Simulation summary

| formula | symmetry | system | functional | average outward displacement of the defect's nearest neighbors [Å] | greatest distance moved by any host atom [Å] |
|---|---|---|---|---|---|
| V$_{2}$MoSi | P4$_{2}$/mmc, No. 131 | neutral Mo vacancy (Vac$_{Mo}$), supercell size: 32 atoms | r²SCAN | -0.010 | 0.171 |
| Ag$_{2}$Al$_{3}$ | R-3m, No. 166 | neutral Al vacancy (V$_{Al}$) (next to 3 Ag and 9 Al), supercell size: 35 atoms | r²SCAN | -0.032 | 0.056 |
| Pd$_{5}$CuSn$_{2}$ | Pbam, No. 55 | neutral Sn-on-Pd antisite defect (Sn$_{Pd}$) (site 2 of 3), supercell size: 32 atoms | r²SCAN | 0.037 | 0.293 |
| ordered Mg$_{0.25}$Zn$_{0.75}$S | P3m1, No. 156 | neutral Zn vacancy (V$_{Zn}$) (site 5 of 6), supercell size: 48 atoms | GGA-PBEsol | -0.046 | 0.123 |
| Zr2Ge | P31m | neutral Ge vacancy (site 2 of 2), 27-atom cell | r²SCAN | 0.013 | 0.177 |
| Pd3Ni3Ag2Sn4 | P2/m | neutral Pd vacancy (14-fold site), 24-atom cell | r²SCAN | -0.027 | 0.143 |
| MoVSe$_{4}$ | Pmma, No. 51 | neutral Se vacancy (Vac$_{Se}$) (next to 1 Mo and 2 V), supercell size: 24 atoms | rVV10 | 0.192 | 0.511 |
| La$_{2}$Fe$_{2}$GeSi | P4mm, No. 99 | neutral Fe vacancy (V$_{Fe}$), supercell size: 24 atoms | r²SCAN | -0.021 | 0.098 |
| SnGe6Si | Cm | neutral Ge vacancy (site 4 of 12), 32-atom cell | r²SCAN | -0.492 | 1.574 |
| TiNb$_{2}$N$_{3}$ | P-6m2, No. 187 | neutral Ti vacancy (V$_{Ti}$), supercell size: 48 atoms | r²SCAN | 0.075 | 0.090 |
| Ti$_{3}$Ta$_{2}$NbRu$_{6}$ | I4/mmm, No. 139 | neutral Nb-on-Ti antisite defect (Nb$_{Ti}$) (site 1 of 2), supercell size: 24 atoms | r²SCAN | 0.043 | 0.051 |
| Mg$_{2}$Zn$_{3}$S$_{2}$Te$_{3}$ | Cm, No. 8 | neutral Zn vacancy (V$_{Zn}$) (site 2 of 3), supercell size: 30 atoms | r²SCAN | 0.115 | 0.354 |
| BaLaPt$_{8}$B$_{2}$ | P6/mmm, No. 191 | neutral B vacancy (V$_{B}$), supercell size: 36 atoms | r²SCAN | 0.004 | 0.133 |
| Al$_{6}$P$_{2}$AsSb$_{3}$ | P3m1, No. 156 | neutral P-on-As antisite defect (P$_{As}$), supercell size: 48 atoms | GGA-PBEsol | -0.059 | 0.081 |
| NiAlS$_{2}$ | I-42d, No. 122 | neutral Al-on-Ni antisite defect (Al$_{Ni}$), supercell size: 32 atoms | r²SCAN | 0.034 | 0.120 |
| Mo$_{2}$V$_{2}$S$_{3}$Te$_{5}$ | P3m1, No. 156 | neutral Te-on-S antisite defect (Te$_{S}$) (site 3 of 3), supercell size: 36 atoms | rVV10 | 0.172 | 0.173 |